We ran HSE06 on ZnTl₂O₄ (Fd3̄m, cubic) and found that its formation enthalpy is -0.79 eV/atom.
We ran r2SCAN on Hf₂Sc₂Ba₅O₁₁F₂ (I4/mmm, tetragonal) and found that its formation enthalpy is -3.66 eV/atom.
When La10Cu7O22 (Cmmm) is calculated with r2SCAN+U+rVV10, the formation enthalpy is -2.68 eV/atom.
We ran r2SCAN on Ni₂CoSc₂Si (Cmcm, orthorhombic) and found that its formation enthalpy is -0.65 eV/atom.